First-principles data

compound; case; functional; remark; log10 of the rate constant of the forward reaction in s⁻¹ at 200 °C; log10 of the rate constant of the forward reaction in s⁻¹ at 300 °C; log10 of the rate constant of the forward reaction in s⁻¹ at 400 °C; log10 of the reverse reaction rate per site in s⁻¹ at unit coverages and 300 °C; log10 of the reaction probability per gas-surface collision at 300 °C
the reaction Ru(cymene)(chd)* → Ru(cyclo[CH2CHCHCHCHCH])(cymene)* + H* on Ru(10-11); chd: 1,3-cyclohexadiene, cymene: p-cymene; harmonic transition-state theory on optB88-vdW//rev-vdW-DF2; "the same calculation in rev-vdW-DF2 missed its lab check on barriers; a lower path, on which other bonds change too, may exist"; 6.4; 7.6; 8.4; -21.4; 0.0